First-principles data

Q: What does DFT-r2SCAN give for Fe2CoAl4 (#139)?
A: The energy of formation is -0.21 eV per atom.

Task: estimate the MS-B86bl result for Ni2BC (#12) (superlattice with 2/2 periodicity).
Answer: energy of formation 0.18 eV per atom

Q: What does r²SCAN+rVV10 give for Hf6CN (#149) (remark: doubtful: it includes the strain energy of another functional's geometry)?
A: The energy of formation is -0.83 eV per atom.

Q: What does DFT-PBEsol give for SrCdSb2 (P4/nmm)?
A: The energy of formation is -0.59 eV per atom.